1. Li$_{2}$Ti$_{3}$(N$_{3}$)N$_{4}$ in R$\bar{3}$m, #166: r2SCAN+D4 total magnetic moment per atom 0.0 μ_B/atom